DFT results

- CCCCC adsorbed on Rh(211): rev-vdW-DF2 (remark: this method missed its lab check) formation energy relative to CH4(g) and H2(g) 7.49 eV
- SiH adsorbed on Ru(10-11), surface cell area 0.93 nm²: optB88-vdW//rev-vdW-DF2 E_f per adsorbate at 15.1 nm⁻² (average, referenced to SiH4(g) and H2(g)) -1.27 eV
- cyclo[CH2CH2CHCHCH]* dissociation to CpH* and H* over Co/Si-terminated CoSi(100): rev-vdW-DF2 (remark: not checked against measurements) reaction energy relative to isolated adsorbed species, without coadsorbate interactions 0.40 eV
- Si(110), with one H on each top Si atom, band of the rock of CH3 bonded to Si (mixed with the antisymmetric Si-C stretch of CH3 bonded to Si; the 2nd highest in wavenumber of 3 such; 2 modes per cell) at the reacting site after the step Si-H* + SiMe3(NMe2) → Si-SiMe3* + HNMe2, 1.3 nm² cell: DFT (PBEsol) (remark: not checked against measurements; the product may have lower forms; rough, from few k-points) IR band intensity per simulation cell (sum over both field directions parallel to the surface) 17 km/mol
- unimolecular decomposition of YH3(g) to YH2(g) and H(g): r2SCAN-D4//ωB97X-D3(BJ) (remark: not checked against measurements) BDE at 0 K 2.93 eV
- a Si dangling bond (backed by three C) near the interface of nitrided SiO2 on the polar faces of 4H-SiC, 0.7 Å into the 4H-SiC from interface 1, the Si face, (0001), of 4H-SiC against nitrided SiO2, total charge 0, reaction: Si-H + H′2 → Si-H′ + HH′: RPBE (remark: one path at one site in one model; the same calculation in HSE06 missed its lab check) barrier for the forward reaction 2.31 eV, activation energy of the reverse reaction 2.31 eV, energy difference between final and initial states, E_f − E_i 0.00 eV
- amorphous oxide with a metal composition of In:Ga:Zn = 1:4:1, O atom (bonded to 1 In and 2 Ga; 2.59 Å from the defect) at an O vacancy holding one H (charge -1; as H on metal; the missing O was bonded to 1 In and 2 Ga; nearest metals Ga at 1.4 Å, In at 1.9 Å, Ga at 2.1 Å, In at 3.4 Å and Ga at 3.5 Å): DFT (r2SCAN) (remark: not checked against measurements; a learned potential made the glass; metals trap two of the electrons, and in HSE06 such forms are almost never as stable as charge +1; without the cell's charged background, about 0.2 eV higher per unit of positive charge; with the core hole its sign may differ) O 1s BE shift (initial state only) vs. mean O BE of the defect-free film -0.16 eV, O 1s BE shift (initial state only, same atom, defective minus pristine) -0.39 eV
- bare anatase TiO2(101), ordered monolayer of the thiol C11H24OS (R-SH → RS* + H*, R = 11-hydroxyundecyl, H* on a surface anion), 5.17 molecules per nm², 2 per cell: rev-vdW-DF2 (remark: not checked against measurements; protons moved, so the layer isn't quite the equation's product) monolayer formation energy per molecule from the uncoated substrate and the vapor (negative values favorable) -1.72 eV, areal reaction energy ΔE/A (uncoated surface and gas as reference, ΔE < 0 favorable) -8.9 eV/nm²
- pristine W(110), reaction HfCp(OMe)3 → C8H13HfO3* + H* (by C-H scission; HfCp(OMe)3 = (cyclopentadienyl)trimethoxohafnium) at a full inhibitor layer of butanethiol (bound by BuSH → C4H9* + S* + ½ H2; 2.7 per nm²), less one molecule per cell,, at a gas pressure of 10 Pa, in a 1.48 nm² simulation cell: transition-state theory on rev-vdW-DF2//r2SCAN+rVV10 (remark: not checked against measurements; with estimated vibrations) log10 k_fwd (k_fwd in s⁻¹, adsorbed reactant) at 250 °C 9.3, log10 of the reverse rate constant in s⁻¹ at 250 °C 0.2, log10 of the probability of reaction per gas-surface collision at 250 °C -1.6
- bare Mo(110) surface, C atom (bonded to 2 H, C and Al, and to Mo of the surface; one of 3 alike) of intact adsorbed AlEt3, 0.89 nm⁻² coverage: r2SCAN ΔSCF on r2SCAN+rVV10 geometries (remark: its lab check passed, but had no case like this; at best metastable, as a reacted form is lower) binding energy of the C 1s photoemission line (zero at the Fermi level, calibrated using one measured line) 283.58 eV
- an As dangling bond (backed by two Ga and one Al) near the interface of Al2O3 on As-terminated GaAs(001), 1.0 Å into the GaAs from interface 2, the lower As-terminated (001) face of GaAs against Al2O3, total charge +1, reaction: among the atoms of As-H + H in a bond of the channel, a step that breaks As-Al and As-H and forms As-H and Ga-As: r2SCAN + transition-state theory with a kT/h prefactor (remark: one path at one site in one model; a more direct path may be much lower; not checked against measurements) log10 k_f (k_f in s⁻¹, ZPE-corrected) at 125 °C 6.0, log10 k_f (k_f in s⁻¹, ZPE-corrected) at 400 °C 9.1, base-10 logarithm of the reverse rate constant (s⁻¹) including zero-point energy at 125 °C -6.3, base-10 logarithm of the reverse rate constant (s⁻¹) including zero-point energy at 400 °C 1.8
- bare GaAs(110) surface, surface Ga atom (bonded to 3 As, and to Cl of the adsorbate; 0.2 Å below the adsorbate-free surface's top heavy atom) beside reacted SiCl4 (split into Cl3Si (on As) and Cl (on Ga)), 0.74 nm⁻² coverage: HSE06 ΔSCF on r2SCAN+rVV10 geometries (remark: its lab check passed, but had no case like this; its calibration, in a metal, may not carry over; other products may be lower) BE(Ga 2p3/2) relative to E_vac of the surface prior to adsorption (single-line experimental calibration) 1122.02 eV
- bare AlN(10-10) surface, surface Al atom (bonded to 3 N, and to P of the adsorbate; level with the adsorbate-free surface's top heavy atom) beside intact adsorbed PH3, 1.08 nm⁻² coverage: PBEsol ΔSCF on r2SCAN+rVV10 geometries (remark: its lab check passed, but had no case like this) Al 2p3/2 core-level shift with respect to the substrate line 0.39 eV
- the reaction HF* → F* + H* on Al-terminated Al3Ta(110): optB88-vdW//rev-vdW-DF2 (remark: the same calculation in rev-vdW-DF2 missed its lab check) E_a from the adsorbed reactant 0.13 eV, transition-state energy referenced to the vapor-phase reactant -0.19 eV
- amorphous oxide with a metal composition of In:Ga:Zn = 1:3:2, O atom (bonded to 2 Ga and 1 Zn; 3.99 Å from the defect) at interstitial H (charge -1; as a hydroxyl; nearest metals Zn at 2.6 Å, In at 2.6 Å, In at 2.7 Å, Ga at 3.0 Å and Ga at 3.1 Å): HSE06 on r2SCAN geometries (remark: such values missed their lab check; a learned potential made the glass; metals trap two of the electrons, and in HSE06 such forms are almost never as stable as charge +1) oxygen-17 quadrupolar coupling C_Q 5.79 MHz
- interstitial hydrogen near the interface between amorphous SiO2 and amorphous InGaZnO4 in model 2, amorphous SiO2 layer, 0.4 Å away from interface 2, bonded to 1 oxygen when the charge is +1 and to 1 zinc when it is -1, Fermi level at the top of the valence band of amorphous InGaZnO4, with respect to H2 molecules: DFT (r2SCAN) (remark: one site in one model; the H stays a proton, with its electrons on the stack's own atoms; not checked against measurements) formation energy of the 0 charge state 1.15 eV